Computed values

| compound | symmetry | case | functional | average in-plane stress (tensile positive) [GPa] |
|---|---|---|---|---|
| tetragonal Sc3CoAg2 | P4/mmm, no. 123 | under biaxial strain of +0.75% in the (001) plane | DFT (PBEsol) | 0.854 |
| tetragonal NbCoSe2 | P-4m2, no. 115 | under biaxial strain of +3.6% in the (001) plane | r2SCAN+rVV10 | 4.211 |
| trigonal Fe2Co | P-3m1, no. 164 | under biaxial strain of -2.4% in the (0001) plane | r2SCAN meta-GGA | -10.76 |
| tetragonal Pd5PbAs | P4/mmm, no. 123 | -2.4% biaxial strain parallel to (001), zero out-of-plane strain | DFT (PBEsol) | -10.13 |
| Cr3Fe | Cmcm | -2.4% biaxial strain in the (001) plane | r2SCAN meta-GGA | -11.13 |
| hexagonal CsSrCO3F | P-6m2, no. 187 | -3% biaxial strain parallel to (11-20), zero out-of-plane strain | DFT (PBEsol) | -4.219 |
| tetragonal SrCaPt4Sb4 | P4mm, no. 99 | +4.5% biaxial strain parallel to (001), zero out-of-plane strain | OFR2 | 7.271 |
| monoclinic Ag3Au3In2 | C2, no. 5 | +3% biaxial strain parallel to (001), zero out-of-plane strain | DFT (PBEsol) | 6.211 |